Calculated properties

DFT-HSE06 run on IrLaH6 (R-3m, no. 166) finished: calculated electronic band gap = 3.5 eV
DFT (LDA) run on FeY2C (Immm, no. 71), +1% biaxial strain in the (001) plane finished: calculated electronic band gap = 0.0 eV
r2SCAN+SOC run on MoNb6TaC4 (P3m1, no. 156) finished: calculated electronic band gap = 0.0 eV
DFT (LDA) run on ordered LuW0.5Mo0.5 (P4mm, no. 99), -3% biaxial strain in the (100) plane finished: calculated electronic band gap = 0.0 eV
r2SCANh run on monoclinic benzene (C6H6) (P2_1/c, no. 14) finished: calculated electronic band gap = 5.2 eV
DFT-HSE06 run on Pd3Ni4 (Imm2), no spin finished: calculated electronic band gap = 0.0 eV
TASK run on MgSr2BaAs2O (I4mm, no. 107), on the lattice of BaSr2MgSb2O finished: calculated electronic band gap = 1.7 eV
DFT (LDA) run on Sn3Mg4S7 (Imm2, no. 44), at 2 GPa finished: calculated electronic band gap = 0.2 eV
PBEsol+DMFT run on AlMnSb2O8 (Cmmm), on the lattice of CrMnSb2O8 finished: calculated electronic band gap = 1.5 eV
DFT-r2SCAN run on MgBeZn3Se5 (Imm2) finished: calculated electronic band gap = 2.4 eV
r2SCAN+rVV10 run on O1-NiO2 finished: calculated electronic band gap = 1.1 eV
TM run on MgHg3S2Se2 (Cmm2, no. 35) finished: calculated electronic band gap = 0.3 eV
DFT-HSE06 run on orthorhombic-I ZrO2, +3% shear strain between [010] and [001] finished: calculated electronic band gap = 5.4 eV; vs expt.: unstrained ZrO2 (phase not stated): band gap = 5.8 eV
DFT-HSE06 run on Cu2Pd7 (C2/m, no. 12) finished: calculated electronic band gap = 0.0 eV
DFT-HSE06 run on MnCaAs2 (I4/mmm, no. 139), at 1.5 GPa finished: calculated electronic band gap = 0.0 eV
DFT-HSE06 run on 3R-AlCuO2, +2% uniaxial strain along [0001], other dimensions held finished: calculated electronic band gap = 3.3 eV